Calculated properties

compound & space group & theory & remark & result \\
\hline
Cr$_3$RhIr$_4$ & I4/mmm, #139 & r2SCAN & metallic, and in good metals electrons carry most of the heat & ratio of bulk modulus to shear modulus 1.51; v$_l$ 5.56 km/s; transverse sound velocity 3.30 km/s; Debye sound velocity v$_D$ 3.65 km/s; θ$_D$ 455 K; minimum phonon thermal conductivity 1.2 W/m·K \\
La$_8$AsP$_3$S$_4$ & R$\bar{3}$m, #166 & r²SCAN+rVV10 & - & NN La–P separation 2.97 Å; NN La–S separation 2.98 Å; NN La–As separation 3.00 Å \\
Y$_7$Au$_3$ & P6$_3$mc, #186 & r2SCAN & - & volume 28.2 Å3/atom \\
La$_2$SnBi$_5$ & Cmmm, #65 & r²SCAN+rVV10 & - & D(E$_F$) 0.54 per eV per atom \\
LaMg$_2$SnGe & I4mm, #107 & r2SCAN & - & NN Sn–Ge separation 2.72 Å; NN Mg–Ge separation 2.74 Å; NN La–Ge separation 3.45 Å \\
LaRuGe$_2$Si & I4mm, #107 & r2SCAN & - & main component V$_{zz}$ of the EFG tensor at La 2.80 ×10²¹ V/m²; η of the EFG at La 0.00; magnitude of the La quadrupole coupling constant 13.9 MHz; highest nuclear quadrupole resonance frequency of lanthanum 2.98 MHz; main component V$_{zz}$ of the EFG tensor at Ru -1.80 ×10²¹ V/m²; η of the EFG at Ru 0.00 \\
Ag4Sb3S8 & R-3m & r2SCAN & - & main component V$_{zz}$ of the EFG tensor at Sb 4.58 ×10²¹ V/m²; η of the EFG at Sb 0.06; magnitude of the Sb quadrupole coupling constant 60.1 MHz; highest nuclear quadrupole resonance frequency of antimony 18.0 MHz \\
La$_4$GaC & Cmc2$_1$, #36 & r2SCAN & - & average La Bader charge 0.94 e; average Ga Bader charge -1.81 e; average C Bader charge -1.97 e \\
Ni$_2$Pt$_3$Ag & P4/mmm, #123 & r2SCAN & - & net magnetization 0.48 μ_B/atom \\
La$_2$Mg$_6$Ge$_3$ & P$\bar{6}$2m, #189 & r2SCAN & - & ratio of absorption cross-section to particle volume for a small sphere suspended in water at wavelengths of 400 to 700 nm 12 μm²/μm³; ratio of absorption cross-section to particle volume for a small sphere suspended in water at wavelengths of 700 to 1350 nm 2.9 μm²/μm³ \\
NdPO$_4$ & P6$_2$22, #180 & r2SCAN & - & m$_e$* 0.88 m₀ \\
C$_{14}$H$_{20}$MnN$_2$O$_{14}$ & P$\bar{1}$, #2 & r²SCAN+U+rVV10 & - & N 2p orbital occupancy per atom 1.8; occupied N 2p band centre relative to the VBM -8.85 eV; H 1s orbital occupancy per atom 0.5; occupied H 1s band centre relative to the VBM -7.14 eV; Mn 3d orbital occupancy per atom 5.2; occupied Mn 3d band centre relative to the VBM -1.83 eV \\
V$_3$CrIr$_4$ & Cmmm, #65 & r2SCAN & - & volume dependence of the magnetic moment, ∂ln m/∂ln V 3.70; inverse volume compressibility 259 GPa \\
W$_5$Si$_3$ & I4/mcm, #140 & r2SCAN & - & ħω_p 3.63 eV; root-mean-square Fermi velocity 4.02 ×10⁵ m/s; resistivity–mean free path product (ρλ) 15.9 ×10⁻¹⁶ Ω m²; ω$_p$,min 3.43 eV; ħω_p (max) 3.73 eV; electrical resistivity times electron mean free path (ρ·λ) for transport along the best axis 15.2 ×10⁻¹⁶ Ω m² \\
C$_{16}$H$_{12}$N$_4$O$_4$Zn & C2/c, #15 & r²SCAN+rVV10 & - & elastic stiffness C44 5.3 GPa; elastic stiffness C55 16.1 GPa; elastic stiffness C66 11.1 GPa; elastic stiffness C15 -5.0 GPa; elastic stiffness C25 9.6 GPa; elastic stiffness C35 5.1 GPa \\
C$_{12}$H$_{12}$CoO$_6$ & P2$_1$/c, #14 & r²SCAN+rVV10 & - & O 2p orbital occupancy per atom 4.9; occupied O 2p band centre relative to the VBM -5.07 eV \\